The 193Ir Mössbauer spectrum of NbCoIrZn (space group F4̄3m) was studied in r2SCAN, where its isomeric shift of iridium referred to Ir metal equals 1.13 mm/s.
Within r2SCAN+rVV10, the 193Ir Mössbauer spectrum of Ba4IrAuI2 (space group P2/m) is found to have an isomeric shift of iridium referred to Ir metal of 3.00 mm/s.
Within r2SCAN+rVV10, the 193Ir Mössbauer spectrum of CaIrBi₂ (space group P4/nmm) is found to have an isomeric shift of iridium referred to Ir metal of -0.91 mm/s.
Within r2SCAN, the 193Ir Mössbauer spectrum of Ta6MoIr (space group I4/mmm) is found to have an isomeric shift of iridium referred to Ir metal of 1.22 mm/s.
Within r2SCAN, the 193Ir Mössbauer spectrum of La₂IrPd₃Ge₄ (space group P4̄m2) is found to have an isomeric shift of iridium referred to Ir metal of -0.14 mm/s.
Within r2SCAN, the 193Ir Mössbauer spectrum of FeIrAl₂ (space group P4/mmm) is found to have an isomeric shift of iridium referred to Ir metal of -0.14 mm/s.
The 193Ir Mössbauer spectrum of Mg6IrZn (space group I4/mmm) was studied in r2SCAN, where its isomeric shift of iridium referred to Ir metal equals 0.35 mm/s.
The 193Ir Mössbauer spectrum of HfMnIr₂ (space group Pmmm) was studied in r2SCAN, where its isomeric shift of iridium referred to Ir metal equals 0.65 mm/s.